r²SCAN run on Zn7Co5Ca [Imm2] finished: plasma frequency ωp = 4.15 eV, square root of the mean-square Fermi velocity = 5.90 ×10⁵ m/s, resistivity–mean free path product (ρλ) = 19.0 ×10⁻¹⁶ Ω m², plasma frequency along the direction where it is lowest = 3.42 eV, largest intraband plasma frequency = 4.53 eV, resistivity × MFP along the best axis = 16.3 ×10⁻¹⁶ Ω m²
r²SCAN run on BiNiY4 [P2_1/m] finished: plasma frequency ωp = 1.80 eV, square root of the mean-square Fermi velocity = 2.47 ×10⁵ m/s, resistivity–mean free path product (ρλ) = 40.6 ×10⁻¹⁶ Ω m², plasma frequency along the direction where it is lowest = 1.60 eV, largest intraband plasma frequency = 2.01 eV, resistivity × MFP along the best axis = 34.2 ×10⁻¹⁶ Ω m²